DFT results

zinc-blende GaP (F-43m), Ir on Ga's site, net spin 1 μB at charge +1 and 0 μB at charge 0 by HISS + one-dimensional multiphonon theory with HSE06 coupling (remark: the spin is unsure; a lower electronic state was found; from an extrapolated curve; such values missed their lab check badly, and real capture can be far faster) -> direct NMP hole capture cross section, 300 K, charge state 0 1.1e-17 cm²
zinc oxide, As at the O position, net spin 0 μB at charge +3 and 1 μB at charge +2 by DD-r²SCAN + one-dimensional multiphonon theory with HSE06 coupling (remark: it has rearranged away from the named sites; the same atoms are lower as another defect; a lower electronic state was found; one charge is never the lowest (negative U); one vibration describes it poorly; from an extrapolated curve; other routes probably dominate; near or past the s-wave limit, so it only shows fast capture; such values missed their lab check badly, and real capture can be far faster) -> electron-capture cross section of the +3 charge state at room temperature, direct multiphonon process 5.5e-13 cm²
4H-silicon carbide, Mg–H complex (Mg_Si–H_i), on the quasi-cubic site of Si, net spin 2 μB at charge +1 and 1 μB at charge 0, in a metastable form at charge +1 by DD-r²SCAN + one-dimensional multiphonon theory with HSE06 coupling (remark: from an extrapolated curve; near or past the s-wave limit, so it only shows fast capture; such values missed their lab check badly, and real capture can be far faster) -> direct NMP hole capture cross section, 300 K, charge state 0 3.4e-14 cm²
zinc-blende GaAs (F-43m), N on As's site next to interstitial H, net spin 1 μB at charge 0 and 0 μB at charge -1, in a metastable form at charge -1 by HSE06 + one-dimensional multiphonon theory (remark: such values missed their lab check badly, and real capture can be far faster) -> electron-capture cross section of the 0 charge state at room temperature, direct multiphonon process 1.9e-15 cm², electron-capture cross section of the 0 charge state at 150 K, direct multiphonon process 2.7e-16 cm², electron-capture cross section of the 0 charge state at 450 K, direct multiphonon process 3.3e-15 cm², direct multiphonon rate coefficient for electron capture at room temperature into the defect with initial charge q = 0 9.2e-08 cm³/s, local Arrhenius activation energy of the electron-capture cross-section σ_n at about 300 K, trap charge 0 before capture 0.05 eV
monoclinic zirconium dioxide (P21/c), C at the O position, on the O site with 4 Zr neighbours at a mean 2.21 Å, net spin 1 μB at charge +1 and 0 μB at charge 0, in a metastable form at charge +1 by HISS + one-dimensional multiphonon theory with HSE06 coupling (remark: one charge is never the lowest (negative U); other routes probably dominate; depends on where the coupling is taken; such values missed their lab check badly, and real capture can be far faster) -> electron-capture cross section of the +1 charge state at room temperature, direct multiphonon process 1.8e-17 cm²
gallium nitride, Ge–vacancy complex (Ge_Ga–Va_N), net spin 1 μB at charge +1 and 0 μB at charge 0 by HISS + one-dimensional multiphonon theory with HSE06 coupling (remark: other routes probably dominate; such values missed their lab check badly, and real capture can be far faster) -> electron-capture cross section of the +1 charge state at room temperature, direct multiphonon process 1.3e-15 cm²
rutile SnO2 (P42/mnm), N on O's site, net spin 1 μB at charge 0 and 0 μB at charge -1 by HSE06 + one-dimensional multiphonon theory (remark: other routes probably dominate; depends on where the coupling is taken; such values missed their lab check badly, and real capture can be far faster) -> electron-capture cross section of the 0 charge state at room temperature, direct multiphonon process 8.7e-21 cm², electron-capture cross section of the 0 charge state at 150 K, direct multiphonon process 2.9e-21 cm², electron-capture cross section of the 0 charge state at 450 K, direct multiphonon process 1.6e-20 cm², direct multiphonon rate coefficient for electron capture at room temperature into the defect with initial charge q = 0 2.1e-13 cm³/s, local Arrhenius activation energy of the electron-capture cross-section σ_n at about 300 K, trap charge 0 before capture 0.04 eV
tetragonal SrTiO3 (I4/mcm), Cu on Ti's site, net spin 0 μB at charge +1 and 1 μB at charge 0 by DD-r²SCAN + one-dimensional multiphonon theory with HSE06 coupling (remark: a lower electronic state was found; depends on the cell's size; may include a distortion of the host itself; other routes probably dominate; such values missed their lab check badly, and real capture can be far faster) -> electron-capture cross section of the +1 charge state at room temperature, direct multiphonon process 5.2e-22 cm²
bixbyite indium(III) oxide, Ru at the In position, on the In site with 6 O neighbours at a mean 2.18 Å, net spin 2 μB at charge +1 and 1 μB at charge 0 by r²SCAN + one-dimensional multiphonon theory with HSE06 coupling (remark: a real capture probably passes through an excited state; one charge would lose its carrier to a band; the host also self-traps holes; from an extrapolated curve; other routes probably dominate; such values missed their lab check badly, and real capture can be far faster) -> direct NMP hole capture cross section, 300 K, charge state 0 4.6e-22 cm²
β-Si3N4 (P63/m), vacancy of N next to interstitial H, on the N site with 3 Si neighbours at a mean 1.74 Å, net spin 1 μB at charge -1 and 0 μB at charge -2, in a metastable form at charge -1 by r²SCAN + one-dimensional multiphonon theory with HSE06 coupling (remark: one charge is never the lowest (negative U); other routes probably dominate; such values missed their lab check badly, and real capture can be far faster) -> electron-capture cross section of the -1 charge state at room temperature, direct multiphonon process 1.4e-23 cm²
low quartz (silica), P–H complex (P_Si–H_i), net spin 0 μB at charge +2 and 1 μB at charge +1 by DD-r²SCAN + one-dimensional multiphonon theory with HSE06 coupling (remark: it has rearranged away from the named sites; one charge is never the lowest (negative U); the pair isn't bound at some charges; the carrier changes its orbital on the way; one vibration describes it poorly; from an extrapolated curve; other routes probably dominate; near or past the s-wave limit, so it only shows fast capture; such values missed their lab check badly, and real capture can be far faster) -> electron-capture cross section of the +2 charge state at room temperature, direct multiphonon process 4.3e-12 cm²
monoclinic IGZO (P2/m), Sn–Zn complex (Sn_In–Zn_Ga), with its cations ordered, on the In site with 6 O neighbours at a mean 2.19 Å, net spin 1 μB at charge +1 and 0 μB at charge 0 by DD-r²SCAN + one-dimensional multiphonon theory with HSE06 coupling (remark: the carrier changes its orbital on the way; other routes probably dominate; such values missed their lab check badly, and real capture can be far faster) -> electron-capture cross section of the +1 charge state at room temperature, direct multiphonon process 4.3e-24 cm²